crystal & space group & method & magnetic moment [μB per atom] \\
\hline
InBaTl$_{3}$I$_{6}$ & I4mm & r2SCAN+rVV10 & 0.0 \\
KInS2 & R-3m & r2SCAN+rVV10 & 0.0 \\
hafnium trihydride & Pm$\bar{3}$n & DFT (r2SCAN) & 0.0 \\
SrAtF & P4/nmm & r2SCAN+rVV10 & 0.0 \\
BiBa$_{3}$P & P$\bar{6}$m2 & r2SCANh & 0.0 \\
GaSeBr & P2$_{1}$/c & rev-vdW-DF2 & 0.0 \\
scandium tantalate & Cmmm & DFT (r2SCAN) & 0.0 \\
Zr7Ga & C2/c & DFT (r2SCAN) & 0.0 \\
iodine bromide & Cmcm & DFT (r2SCAN) & 0.0 \\
AgBaP & P6$_{3}$/mmc & BEEF-vdW & 0.0 \\
La3Pt2Si & Cmcm & DFT (r2SCAN) & 0.0 \\
Sr$_{2}$O$_{2}$F$_{2}$ & C2/m & DFT (r2SCAN) & 0.0 \\
bismuth sulfide bromide & Pmmn & r2SCAN+rVV10 & 0.0 \\
Be$_{4}$SiC$_{3}$ & R$\bar{3}$m & DFT (r2SCAN) & 0.0 \\
α-stannous oxide & P4/nmm & DFT (r2SCAN) & 0.0 \\
HT-InLi$_{3}$Br$_{6}$ & - & r2SCAN+rVV10 & 0.0 \\
AlTiO3(OH) & Pm & DFT (r2SCAN) & 0.0 \\
CrVH$_{3}$ & P4/nmm & DFT (r2SCAN) & 0.0 \\
BeCaSi & I4$_{1}$md & r2SCAN+rVV10 & 0.0 \\
USr$_{2}$BaN$_{4}$ & Fmm2 & DFT (r2SCAN) & 0.0 \\
Al$_{3}$BC$_{3}$ & P6$_{3}$cm & DFT (r2SCAN) & 0.0 \\
La2H5 & R-3m & r2SCAN+rVV10 & 0.0 \\
Ta$_{2}$Bi$_{2}$PbO$_{9}$ & Fmm2 & DFT (r2SCAN) & 0.0 \\
lithium zirconium nitride & P$\bar{3}$m1 & DFT (r2SCAN) & 0.0 \\